First-principles data

We ran optPBE-vdW on orthorhombic GaCaSi (space group No. 47) and found that its volume is 22 Å³ per atom.

When trigonal In<sub>3</sub>Ni<sub>2</sub> (space group No. 164) ([11-20] axis strained uniaxially by +0.8%) is calculated with MACE-MPA-0 (machine-learned potential) (remark: without LO-TO splitting), the highest zone-center phonon is 192 cm⁻¹.

We ran BLYP on hexagonal Cu<sub>2</sub>Cd<sub>3</sub>Zr<sub>3</sub> (space group No. 189) and found that its density of states within about 0.2 eV of the Fermi level is 0.872 states/eV per atom.

When tetragonal titanium orthosilicate (TiSiO<sub>4</sub>) (space group No. 88) is calculated with AM05, the volume is 9 Å³ per atom.

We ran HSE06 on tetragonal SnCd<sub>2</sub>SrSi (space group No. 107) (remark: doubtful) and found that its density of states within about 0.2 eV of the Fermi level is 0.190 states/eV per atom.

We ran SevenNet-0+D3(BJ) (machine-learned potential) on tetragonal germanium oxide (GeO<sub>2</sub>) (space group No. 87) and found that its lowest optical phonon at the zone centre (negative if imaginary) is 123.9 cm⁻¹.

We ran HSE06 on BaNi3Zn2 (space group P6/mmm) and found that its volume is 16 Å³ per atom.

When tetragonal CuNiMo (space group No. 107) is calculated with HSE06 (remark: without LO-TO splitting), the highest zone-center phonon is 252 cm⁻¹.

We ran HSE06 on triclinic NiLaO<sub>4</sub> (space group No. 2) ([001] axis strained uniaxially by -1%) and found that its largest spin moment on one atom is 0.880 μB, its energy relative to the unstrained cell is 0.561 meV/atom and its uniaxial stress, positive in tension is -1.297 GPa.

When RuRh4Co5 (space group P4/mmm) is calculated with PBEsol+SOC, the density of states within about 0.2 eV of the Fermi level is 1.843 states/eV per atom, the largest spin moment on one atom is 2.039 μB and the largest orbital moment on one atom, in size is 0.105 μB.

When LiZrPdAl (space group F-43m) is calculated with MS2, the calculated band gap is 0.8 eV.

We ran PET-OMat-S (machine-learned potential) on rhombohedral AlCuSr<sub>2</sub> (space group No. 160) and found that its volume is 34 Å³ per atom.